First-principles data

Within DFT-r2SCAN, the 96 O atoms in amorphous InGaZnO4 of low density (4.75 g/cm³) (defect-free, quenched sample 1) (remark: not checked against measurements; a learned potential made the glass) is found to have a standard deviation over atoms of the initial-state O 1s shift of 0.39 eV, a lowest initial-state O 1s binding-energy shift (relative to their mean) of -0.77 eV and a highest initial-state O 1s binding-energy shift (relative to their mean) of 1.22 eV.
Within LAK on r2SCAN geometries, an In atom (bonded to 6 O; 3.77 Å from the defect) at interstitial H (charge +1; as a hydroxyl; nearest metals Ga at 2.3 Å, Zn at 2.4 Å, Ga at 2.7 Å, Zn at 2.9 Å and Ga at 3.6 Å) in amorphous indium gallium zinc oxide with an atomic ratio of In:Ga:Zn = 1:1:2 (remark: such values missed their lab check, which had only other elements; a learned potential made the glass) is found to have a quadrupole coupling C_Q of ¹¹⁵In of -165 MHz.
Within PBE0-D3(BJ)//ωB97X-D3(BJ), the gas-phase dissociative electron attachment e⁻ + TaEtCl3 → TaCl3 + C2H5⁻ (remark: not checked against measurements; a ground state's spin is unsure) is found to have a thermochemical threshold energy at 0 K of 3.11 eV.
Within ωB97X-D3(BJ), the product complex of the gas-phase ligand exchange MoH2Cp2 + BCl3 → MoHCp2Cl + BHCl2 (total electron spin 0) is found to have a Mo-H distance (bond that the reaction breaks) of 4.71 Å, a Mo-H Mayer bond order (bond that the reaction breaks) of 0.00, a B-Cl distance (bond that the reaction breaks) of 1.99 Å, a B-Cl Mayer bond order (bond that the reaction breaks) of 0.73, a Mo-Cl distance (bond that the reaction forms) of 2.49 Å and a Mo-Cl Mayer bond order (bond that the reaction forms) of 0.62.